Simulation summary

ferroelectric orthorhombic HfO2, complex formed by a titanium substitutional on hafnium and a carbon substitutional on oxygen (Ti_Hf–C_O), C1-symmetric defect at the 3-fold O site, q = +2 by HSE06 at r2SCAN's lattice -> average distance between the defect C atom and 2 neighboring O atoms 1.449 Å
monoclinic ZrO2 [P21/c], complex formed by a gallium substitutional on zirconium and a carbon substitutional on oxygen (Ga_Zr–C_O), C1-symmetric defect at the 3-fold O site, q = +3 by HSE06 at r2SCAN's lattice -> average distance between the defect C atom and 2 neighboring O atoms 1.266 Å